Computed values

* vacancy-compensated antipolar Pbca-HfO2 (12.5 cation% Y, 6.25 cation% Ce, 3.12% of O sites vacant), fully relaxed, single Hf26Y4Ce2O62 SQS: r2SCAN+rVV10 (remark: not checked against measurements; the polar phase is strongly distorted) energy relative to the polar Pca21 phase -5.4 meV per formula unit
* Y-substituted m-phase Hf0.5Zr0.5O2 (P21/c) with an Y cation fraction of 6.25% and a compensating O-vacancy fraction of 1.56%, fully relaxed, single Hf15Zr15Y2O63 SQS: r2SCAN+rVV10 (remark: not checked against measurements) energy relative to the polar Pca21 phase -28.1 meV per formula unit
* monoclinic ZrO2, space group P21/c, with Ga on 12.5% and Ta on 12.5% of cation sites, fully relaxed, single Zr24Ga4Ta4O64 SQS: LDA (remark: not checked against measurements) energy relative to the polar Pca21 phase -42.6 meV per formula unit
* antipolar orthorhombic (Pbca) ZrO2 with Gd on 3.12% of the cation sites and Nb on 3.12% of the cation sites, stress-free, one quasi-random Zr30GdNbO64 cell: r²SCAN (remark: not checked against measurements) energy relative to the polar Pca21 phase -9.9 meV per formula unit
* Fe-substituted m-phase HfO2 (P21/c) with a Fe cation fraction of 18.8% and a compensating O-vacancy fraction of 4.69%, fully relaxed, single Hf26Fe6O61 SQS: HSE06 on r2SCAN+rVV10 geometries (remark: not checked against measurements) energy relative to the polar Pca21 phase -81.9 meV per formula unit
* Ce-doped monoclinic Hf0.5Zr0.5O2 (P21/c) with 12.5% of cation sites substituted, fully relaxed, single Hf14Zr14Ce4O64 SQS: HSE06 on r2SCAN+rVV10 geometries (remark: not checked against measurements) energy relative to the polar Pca21 phase -41.8 meV per formula unit
* m-ZrO2 (space group P21/c) with substitutional Gd at 12.5% and Ge at 6.25% of cation sites plus charge-compensating vacancies at 3.12% of O sites, fully relaxed, single Zr26Gd4Ge2O62 SQS: GGA-PBEsol (remark: not checked against measurements; the polar phase is strongly distorted) energy relative to the polar Pca21 phase -8.3 meV per formula unit
* tetragonal (P42/nmc) HfO2 with Gd on 6.25% of the cation sites and compensating vacancies on 1.56% of the O sites, stress-free, one quasi-random Hf30Gd2O63 cell: r2SCAN+rVV10 (remark: this method missed its lab check) energy relative to the polar Pca21 phase 40.4 meV per formula unit
* Si-doped monoclinic HfO2 (P21/c) with 6.25% of cation sites substituted, fully relaxed, single Hf30Si2O64 SQS: r²SCAN (remark: not checked against measurements) energy relative to the polar Pca21 phase -57.9 meV per formula unit
* monoclinic (P21/c) Hf0.5Zr0.5O2 with uncompensated vacancies on 1.56% of the O sites, stress-free, one quasi-random Hf16Zr16O63 cell: LDA (remark: not checked against measurements) energy relative to the polar Pca21 phase -37.8 meV per formula unit
* tetragonal P42/nmc Hf0.5Zr0.5O2 with In and Ta substituting 6.25% and 6.25% of the cations, respectively, fully relaxed, single Hf14Zr14In2Ta2O64 SQS: GGA-PBEsol (remark: the same calculation in r2SCAN+rVV10 missed its lab check) energy relative to the polar Pca21 phase 49.5 meV per formula unit
* tetragonal P42/nmc ZrO2 co-doped with Sc on 3.12% of cation sites and F on 1.56% of anion sites, fully relaxed, single Zr31ScO63F SQS: r2SCAN+rVV10 (remark: this method missed its lab check) energy relative to the polar Pca21 phase 32.2 meV per formula unit
* antipolar HfO2, orthorhombic, SG 61 (Pbca), unstrained: r²SCAN (remark: not checked against measurements) energy relative to the polar Pca21 phase -16.0 meV per formula unit
* m-ZrO2 (space group P21/c) with substitutional Y at 6.25% and Sc at 6.25% of cation sites plus charge-compensating vacancies at 3.12% of O sites, fully relaxed, single Zr28Y2Sc2O62 SQS: r2SCAN+rVV10 (remark: not checked against measurements; a more distorted form of the stress-free polar phase is lower) energy relative to the polar Pca21 phase -25.8 meV per formula unit
* vacancy-compensated antipolar Pbca-HfO2 (6.25 cation% Al, 3.12 cation% Si, 1.56% of O sites vacant), fully relaxed, single Hf29Al2SiO63 SQS: r²SCAN (remark: not checked against measurements) energy relative to the polar Pca21 phase 9.7 meV per formula unit
* Ti-doped monoclinic HfO2 (P21/c) with 9.38% of cation sites substituted, fully relaxed, single Hf29Ti3O64 SQS: GGA-PBEsol (remark: not checked against measurements) energy relative to the polar Pca21 phase -66.1 meV per formula unit